Computed values

When a nearest-neighbor Se_Si–Te_Si pair in c-silicon (charge +1, spin 1/2, about C3v symmetry, nucleus: Si with 4 Si at 2.35 to 2.36 Å, 3.87 Å from the atom with the most spin, mean of 3 alike) is calculated with r2SCAN on HSE06 geometries (remark: probably depends on the cell's size; sensitive to the k-mesh), the atomic spin population (Voronoi partitioning) is 0.010 electrons.
When a nearest-neighbor N_O–Ti_Mg pair in rock salt magnesium oxide (charge +2, spin 1/2, about C2v symmetry, nucleus: O with 1 Ti at 1.98 Å and 5 Mg at 2.14 to 2.28 Å, 2.81 Å from the atom with the most spin, mean of 4 alike) is calculated with DD-PBE0 on HSE06 geometries, the ¹⁷O isotropic hyperfine coupling constant is -3.10 MHz, the electron–nuclear dipolar coupling constant T for ¹⁷O (A∥ = A_iso + 2T) is -3.43 MHz, the ¹⁷O quadrupole coupling constant is -0.91 MHz and the atomic spin population (Voronoi partitioning) is 0.017 electrons.
We ran LAK on r2SCAN geometries on a Zn atom (bonded to 4 O at 1.91 to 2.28 Å) in amorphous Ga-Zn oxide (Ga:Zn = 1:5) (defect-free, quenched sample 6) (remark: such values missed their lab check; a learned potential made the glass) and found that its zinc-67 quadrupolar coupling C_Q is 30.6 MHz.
We ran r2SCAN with HSE06 band edges on a Nb_Dy center in dysprosium oxide (Dy2O3) [Ia-3, cubic] (8a site, CN = 6 (O), d_avg = 2.28 Å) (remark: less sure for a partly filled d or f shell; the host's gap may be too narrow) and found that its (+1/+2) level relative to the valence band maximum is 3.65 eV, its (+1/+2) level's depth below the conduction band minimum is 1.80 eV, its (0/+1) level relative to the valence band maximum is 4.52 eV, its (0/+1) level's depth below the conduction band minimum is 0.94 eV, its (-1/0) level relative to the valence band maximum is 4.99 eV and its (-1/0) level's depth below the conduction band minimum is 0.46 eV.
When the reaction O-Ni(iPr-amd)* + H2 → O-NiH* + HiPr-amd (co-reactant's ligand exchange; following O-H* + Ni(iPr-amd)2 → O-Ni(iPr-amd)* + HiPr-amd; the grafted Ni is bonded to one O and one OH of the surface; iPr-amd = N,N'-diisopropylacetamidinato) on α-cristobalite SiO2(101) terminated by 4.9 non-geminal single silanol groups per nm² (1.63 nm² surface cell) is calculated with r2SCAN+rVV10 (remark: the reference surface isn't in its lowest form; the reference surface relaxed to a lower form), the ZPE(separated products) − ZPE(separated reactants) is 0.22 eV.
When the cleavage of the Sn-O bond in Sn(OH)3-OSi(OH)3 (a model cluster for Sn silicate) by aqueous H3PO4 (3 additional explicit water molecules, 1 M etchant, pathway in which the metal first binds the incoming group) is calculated with ωB97M-V/SMD//B3LYP-D4 (remark: this method missed its lab check; includes the metal's uptake of water; the metal may hold too few waters; forms with a further bridge, which can be much lower, were left out), the Gibbs free energy of the reactant complex relative to the separated reactants at 25 °C is -44.6 kJ/mol, the ΔG‡(TS1) vs. separated reactants (Sn–O formation + H transfer, 25 °C) is -10.5 kJ/mol and the relative Gibbs energy of the post-reaction complex (25 °C, separated reactants as zero) is -63.6 kJ/mol.
When an O atom (bonded to 1 Ga and 2 Zn; 3.31 Å from the defect) at an O vacancy holding one H (charge -1; as H on metal; the missing O was bonded to 1 Ga and 3 Zn; nearest metals Zn at 1.8 Å, Zn at 1.9 Å, Zn at 1.9 Å, Ga at 2.3 Å and Zn at 3.2 Å) in amorphous Ga-Zn oxide (Ga:Zn = 1:2) is calculated with r2SCAN meta-GGA (remark: not checked against measurements; a learned potential made the glass; metals trap two of the electrons, and in HSE06 such forms are almost never as stable as charge +1; without the cell's charged background, about 0.2 eV higher per unit of positive charge; with the core hole its sign may differ), the initial-state O 1s core-level binding energy shift relative to the O average in the defect-free film is -0.27 eV and the initial-state ΔBE(O 1s) vs. the same atom without the defect is 0.02 eV.
We ran r2SCAN meta-GGA on a nearest-neighbor In_Hf–H_i pair in m-hafnium oxide (lowest-energy structure taken separately for each charge) (remark: not checked against measurements) and found that its V_rel (q = 0) is 4.1 Å3, its formation energy sensitivity to equibiaxial tensile strain in the (001) plane for the defect with charge 0, ∂E_form/∂ε is -84 meV/% and its strain derivative of the defect formation energy under uniaxial tension along [100], charge state 0 is -34 meV/%.